Calculated properties

A Zn atom (with a share of the trapped electrons; neighbours O at 2.00, 2.00 and 2.40 Å; nearest metal In at 2.61 Å; 3.88 Å from the defect) at interstitial H (charge -1; as a hydroxyl; nearest metals Zn at 2.3 Å, Ga at 2.3 Å, In at 2.6 Å, In at 2.8 Å and In at 2.8 Å) in low-density a-InGaZnO4 model with ρ = 4.75 g·cm⁻³ was studied in r2SCAN ΔSCF (remark: not checked against measurements; a learned potential made the glass; it may ionize in a larger cell; metals trap two of the electrons, and in HSE06 such forms are almost never as stable as charge +1; includes a lasting rearrangement of the glass; without the cell's charged background, about 0.2 eV higher per unit of positive charge), where its EB(Zn 2p) − ⟨EB(Zn 2p, defect-free film)⟩ equals 0.03 eV.
Within RPBE//rev-vdW-DF2, the SiFCH3* fragmentation step giving CH3* + SiF* on an Mo(110) slab (remark: not checked against measurements) is found to have a ΔrE for separately adsorbed species of -0.66 eV.
The reaction CH3S* + H* → MeSH at a full inhibitor layer of methanethiol (bound by MeSH + OH* → CH3S* + H2O; 4.5 per nm²) on OH-terminated amorphous Al2O3 (7.2 OH nm⁻²) (1.11 nm² supercell) was studied in rev-vdW-DF2//r2SCAN+rVV10 (remark: r2SCAN+rVV10 missed its lab check on layers' densities and losses; one patch of a glass that a learned potential made; the slab has a lower form), where its energy of reaction to the adsorbed products equals 0.80 eV, its reaction energy including product desorption equals 1.85 eV and its product desorption energy equals 1.04 eV.
Within binary-encounter-Bethe (BEB) theory on Hartree-Fock orbitals with an ωB97M-V threshold, gaseous CHF2CF2 (name: 1,1,2,2-tetrafluoroethyl radical) (remark: not checked against measurements) is found to have a peak position of the electron-impact ionization cross section of 120 eV.
the bond-breaking step Al(CH3CH(CH2)CH3)Cl2_ads → Al(CH3CH(CH2)CH3)Cl_ads + Cl_ads on the Al/Ni-terminated NiAl(110) slab was studied in RPBE//rev-vdW-DF2 (remark: this method puts whole depositions too far uphill), where its ΔrE for separately adsorbed species equals 0.30 eV.
the gas-phase dissociation Nb(OEt)2 → Nb(OEt) + OEt was studied in ωB97M-V//ωB97X-D3(BJ) (remark: not checked against measurements; a structure keeps a stray imaginary mode), where its bond strength (BDE, 0 K) equals 5.09 eV.
Within HISS, the Sb_Si defect in beta-Si3N4 (space group P63/m, #176) (spin magnetic moments of 0 and 1 μB in charge states +1 and 0, respectively) (remark: one charge is never the lowest (negative U); this method missed its lab check) is found to have a (0/+1) defect level above the top of the valence band of 4.08 eV and a (0/+1) defect level below the bottom of the conduction band of 2.54 eV.
the gas-phase oxygen transfer MoO2Br2 + CO → MoOBr2 + CO2 was studied in PW6B95-D3(BJ)//ωB97X-D3(BJ) (remark: the same calculation in ωB97M-V missed its lab check on activation energies), where its activation enthalpy at 298 K relative to the separated reactants on the singlet surface equals 112.5 kJ/mol.
a peroxide O-O dimer (self-trapped holes, defect charge +2) in amorphous In-Zn-O (2:1 In:Zn) (avg. of sites at the VB top) was studied in HISS (remark: a learned potential made the glass; not checked against measurements, and a related check on crystals missed), where its (0/+2) defect level below the bottom of the conduction band equals 1.55 eV and its (0/+2) defect level above the top of the valence band equals 1.24 eV.
Within HISS, the Os_Si defect in quartz (SiO2) (space group P3221, #154) (N↑ − N↓ equivalent to 3 μB at q = -1 and 2 μB at q = -2, higher-lying local minimum at q = -1) (remark: such values missed their lab check) is found to have a vertical transition energy for radiative electron capture, initial charge state -1 of 1.43 eV, an optical ionization energy (vertical) for electron detrapping from charge -2 of 4.20 eV, a vertical PL energy, valence band hole captured by the defect at q = -2 of 4.78 eV and a vertical excitation energy from the VBM to the defect level, initial charge state -1 of 7.54 eV.
Within HSE06 on r2SCAN geometries, Ge-doped ZnO (P63mc, 6.25% of Zn sites substituted, 2.6×10²¹ cm⁻³) (periodic charge-neutral doping, pristine r2SCAN lattice constants, SOC not included) (remark: not checked against measurements; the conduction band edge is ill-defined) is found to have a dopant-induced shift of the lowest CBM sublevel of -1.714 eV, a CB-edge spectral weight in the lowest split level of 44 %, a shift of the second-lowest split CBM level upon doping of 0.968 eV and a spectral weight of the second-lowest level of the split conduction band edge of 51 %.
Cu on Al's site in Cu2Al3 (space group P-3m1) (site of multiplicity 2 and symmetry 3m.) was studied in RPBE + dilute-defect thermodynamics with r2SCAN vibrations (remark: not checked against measurements), where its log10 ceq (per lattice site) at 400 °C, stoichiometric composition equals -2.0, its log10 ceq (per lattice site) at 400 °C, Al-rich by 0.2 at.% equals -2.0 and its log10 ceq (per lattice site) at 400 °C, Cu-rich by 0.2 at.% equals -2.0.
V_O-V_O in ferroelectric orthorhombic HfO2 (charge +1, spin 1/2, on the O site with 3 Hf at a mean 2.10 Å and the O site with 4 Hf at a mean 2.18 Å, about C1 symmetry, nucleus: Hf with 5 O at 2.03 to 2.22 Å, 3.85 Å from the atom with the most spin) was studied in DD-PBE0 on HSE06 geometries (remark: the electron may be partly the host's own), where its net spin within the atom's Voronoi cell equals 0.152 electrons.
Within ωB97M-V//ωB97X-D3(BJ), the gas-phase dissociation WO2Br2⁻ → WOBr2⁻ + O (remark: not checked against measurements) is found to have a dissociation energy (T = 0 K) of 7.18 eV.
interstitial O in amorphous In-Ga-Zn oxide (In:Ga:Zn = 3:1:2) (at a site where it rests at charge 0 as a peroxide ion, with O bonded to Ga at 1.92 Å, Zn at 1.98 Å, and O bonded to Ga at 2.02 Å, Ga at 2.09 Å) was studied in DFT-HSE06 (remark: a learned potential made the glass; not checked against measurements, and a related check on crystals missed; a single hole may be bound too weakly; one site in one model), where its effective correlation energy U equals -1.61 eV.
Within transition-state theory on r2SCAN+rVV10, the reaction Hf(NEtMe)4 → C12H31HfN4* + H* (by C-H scission; Hf(NEtMe)4 = tetrakis(ethylmethylamido)hafnium) at a full inhibitor layer of (dimethylamino)trimethylsilane (bound by SiMe3(NMe2) → SiC5H14N* + ½ H2; 2.0 per nm²) on bare W(110) (1.48 nm² cell, gas at 10 Pa) (remark: not checked against measurements; assumes that the H is carried off; the inhibitors move aside, over an unknown barrier; with estimated vibrations) is found to have a base-10 logarithm of the per-site net rate in s⁻¹ at 150 °C, assuming no competing reactions of -12.6, a base-10 logarithm of the per-site net rate in s⁻¹ at 250 °C, assuming no competing reactions of -11.6 and a base-10 logarithm of the per-site net rate in s⁻¹ at 350 °C, assuming no competing reactions of -10.9.